First-principles data

The reaction SiH3CH3(g) + H* → SiH2CH3* + H2(g) (exchange with a surface group; the two bonds swap partners) at a surface Si atom on H-covered Si(001)-2×1 (2.36 nm² cell) was studied in r2SCAN+rVV10 (remark: not checked against measurements), where its activation energy from the adsorbed state equals 2.43 eV, its saddle-point energy relative to the reactant asymptote equals 2.20 eV, its reverse barrier from the adsorbed products equals 2.44 eV and its overall barrier for reaction and desorption, taken as the largest uphill energy difference from any earlier to any later state equals 2.43 eV.

Within rev-vdW-DF2//r2SCAN+rVV10, the etch step *MoF3 + *F → MoF4(g) (the Mo is an adatom, and takes F from the terrace) on Mo(110) with 8.0×10¹⁴ F/cm² on its terrace (1.12 nm² supercell) (remark: not checked against measurements) is found to have a ΔE‡ of 0.35 eV and a reverse barrier from the adsorbed products of 0.62 eV.

The etch step (*O)3SiF + HF(g) + H2O(g) → (*O)2SiF2 + *OH + H2O(g) (HF breaking the Si-O back bond, with H2O as the proton's relay) on amorphous SiO2 with 4.1 OH per nm² (at a site where one Si atom starts bonded to F at 1.58, O at 1.60, O at 1.61, O at 1.63 Å, 1.45 nm² cell) was studied in ωB97M-V//r2SCAN+rVV10 (remark: r2SCAN+rVV10 missed its lab check on barriers; one patch of a glass that a learned potential made; one site of one small amorphous model; the reference surface relaxed to a lower form; the surface is metastable, as it has a lower form), where its activation energy from the adsorbed state equals 0.93 eV, its saddle-point energy relative to the separated reactants equals -0.26 eV and its reverse barrier from the adsorbed products equals 1.72 eV.

The etch step (*Ge)2(*SiCl)GeCl + HCl(g) → (*Ge)(*SiCl)GeCl2 + *GeH (HCl breaking the Ge-Ge back bond) on (100) surface of Si₀.₅Ge₀.₅ in the 2×1 reconstruction with one Cl at each end of every dimer (germanium atom with starting bonds of 2.16 Å to chlorine, 2.44 and 2.45 Å to germanium and 2.47 Å to silicon, losing the 2.45 Å bond, 1.22 nm² simulation cell) was studied in r2SCAN+rVV10 (remark: this method missed its lab check on barriers; a lower path may exist; one random arrangement of the alloy), where its activation energy from the adsorbed state equals 1.73 eV, its saddle-point energy relative to the separated-reactant asymptote equals 1.56 eV, its backward activation energy E_a,b equals 1.24 eV and its largest energy rise from any state to a later one on the reaction profile (overall barrier) equals 1.73 eV.

Within rev-vdW-DF2//r2SCAN+rVV10, the reaction [C2H5S]* + Ru(tmm)(CO)3 → [C2H5S]Ru(tmm)(CO)2* + CO (Ru(tmm)(CO)3 = tricarbonyl(trimethylenemethane)ruthenium) at a full inhibitor layer of ethanethiol (bound by EtSH → C2H5S* + ½ H2; 5.0 per nm²) on clean TiN(100) (surface cell area 1.78 nm²) (remark: not checked against measurements; an unconfirmed saddle; its electronic state is in doubt; other bonds change too) is found to have an activation barrier from the adsorbed state of 2.23 eV.

Within RPBE//r2SCAN+rVV10, the etch step (*N)SiF3 + MeOH(g) → *NH + SiF3(OCH3)(g) (MeOH breaking the last Si-N back bond; once the site has reacted with 2 HF; the site also has a dative bond) on β-Si₃N₄(0001) with 6.0 × 10¹⁴ NH₂/cm² and 6.0 × 10¹⁴ NH/cm² (cell area 1.50 nm²) (remark: r2SCAN+rVV10 missed its lab check on barriers; the reference surface relaxed to a lower form) is found to have an activation energy from the adsorbed state of 1.23 eV, a saddle-point energy relative to the separated-reactant asymptote of 1.11 eV and a reverse barrier from the adsorbed products of 1.71 eV.

Within HSE06-D3(BJ)//r2SCAN+rVV10, the etch step *Ga + *OH + HF(g) → *Ga-F + H2O(g) (HF turning OH into H2O) on GaN(0001) with every outermost Ga singly capped (OH:H₂O = 3:1) (1.05 nm² supercell) (remark: not checked against measurements; a higher saddle may lie on the way; the polar slab has an unscreened field; the saddle covers only a later part of the step; the surface is metastable, as it has a lower form) is found to have an activation energy from the initial state of 0.38 eV, a saddle-point energy relative to the separated reactants of -0.53 eV and an effective barrier including desorption, defined as the largest rise from any state to a later state of 0.66 eV.

The reaction CF3C2H4SH → C3H4F3S* + H* (by S-H scission) on OH-terminated amorphous Al₂O₃ (7.2 OH nm⁻²) (surface cell area 1.11 nm²) was studied in r2SCAN+rVV10 (remark: this method missed its lab check on barriers; a lower path may exist; one patch of a glass that a learned potential made; the slab has a lower form), where its activation barrier from the adsorbed state equals 0.88 eV and its ΔE‡ relative to the separated reactants equals -0.11 eV.

The reaction O-H* + Hf(MeCp)2Me(OMe) → O-Hf(MeCp)2Me* + MeOH (Hf(MeCp)2Me(OMe) = methoxo(methyl)bis(methylcyclopentadienyl)hafnium) on Cu₂O(100) with 5.6 bridging OH/nm² (model of native copper oxide) (surface cell area 1.43 nm²) was studied in r2SCAN+rVV10 (remark: this method missed its lab check on barriers), where its activation barrier from the adsorbed state equals 0.58 eV and its ΔE‡ relative to the separated reactants equals -0.64 eV.

The reaction OH* + EtOH → OEt* + H2O (EtOH = ethanol) on OH-terminated amorphous HfO₂ (6.7 OH nm⁻²) (surface cell area 1.19 nm²) was studied in rev-vdW-DF2//r2SCAN+rVV10 (remark: r2SCAN+rVV10 missed its lab check on barriers; one patch of a glass that a learned potential made), where its activation barrier from the adsorbed state equals 0.54 eV and its ΔE‡ relative to the separated reactants equals -0.51 eV.

The reaction O-H* + Ti(OiPr)4 → O-Ti(OiPr)3* + iPrOH (first ligand exchange) on mixed OH- and H-terminated Ge(100)-(2×1), one of each on every dimer, OH all on one side of the dimer row (1.28 nm² supercell) was studied in r2SCAN+rVV10 (remark: this method missed its lab check on barriers; crowded by its periodic images), where its activation energy from the adsorbed state equals 0.31 eV, its ΔE_TS with reactants at infinite separation as reference equals -0.99 eV and its reverse barrier from the adsorbed products equals 0.41 eV.

The reaction SiMe2(NMe2)2 → SiMe2(NMe2)* + NMe2* (SiMe2(NMe2)2 = bis(dimethylamino)dimethylsilane) on bare Cu(111) (0.88 nm² cell) was studied in optB88-vdW//r2SCAN+rVV10 (remark: r2SCAN+rVV10 missed its lab check on barriers; a lower path may exist; crowded by its periodic images), where its activation barrier from the adsorbed state equals 1.46 eV and its ΔE‡ relative to the separated reactants equals 0.52 eV.

Within RPBE//r2SCAN+rVV10, the reaction N-AlEt2* + NH3 → N-AlEt(NH2)* + C2H6 (co-reactant's ligand exchange; following N-H* + AlEt3 → N-AlEt2* + C2H6; the grafted Al is bonded to one N and one NH2 of the surface) on AlN(101̄0) with full NH₂ coverage of the surface Al sites and full H coverage of the surface N sites (one per site) (0.93 nm² supercell) (remark: r2SCAN+rVV10 missed its lab check on barriers; a higher saddle may lie on the way) is found to have an activation energy from the adsorbed state of 1.07 eV, a ΔE_TS with reactants at infinite separation as reference of 1.08 eV and a reverse barrier from the adsorbed products of 2.12 eV.

The reaction PhSH → S* + C6H5* + H* (in which further bonds part too; PhSH = benzenethiol) on clean Ru(0001) (surface cell area 1.01 nm²) was studied in rev-vdW-DF2//r2SCAN+rVV10 (remark: r2SCAN+rVV10 missed its lab check on barriers), where its activation barrier from the adsorbed state equals 0.51 eV and its ΔE‡ relative to the separated reactants equals -2.65 eV.

Within optB88-vdW//r2SCAN+rVV10, the reaction [C2H3O2]* + MoCl5 → Cl* + [C2H3O2]MoCl4* at a full inhibitor layer of acetic acid (bound by AcOH → C2H3O2* + ½ H2; 7.2 per nm²), less one molecule per cell, on clean Pt(111) (surface cell area 1.67 nm²) (remark: not checked against measurements; the adsorbed precursor is ionized, so this holds only at about one per cell) is found to have an activation barrier from the adsorbed state of 0.85 eV.